With r2SCAN, we obtain for an In atom (bonded to 4 O; 2.66 Å from the defect) at interstitial H (charge +1; as a hydroxyl; nearest metals Zn at 2.4 Å, Zn at 2.5 Å, In at 2.7 Å, Ga at 2.7 Å and Zn at 2.8 Å) in amorphous InGaZnO4 quenched at 3 K/ps (remark: such values missed their lab check, which had only other elements; a learned potential made the glass; includes a lasting rearrangement of the glass) a quadrupole coupling C_Q of ¹¹⁵In of -296 MHz and a field-gradient asymmetry η of 0.75.
Calculations on the reaction cyclo[CCCHCHCH]* → CCHCHCHC* on Ru/Si-terminated CsCl-type RuSi(110) with optB88-vdW//rev-vdW-DF2 (remark: not checked against measurements) yield a reaction energy (each species adsorbed separately) of -0.06 eV.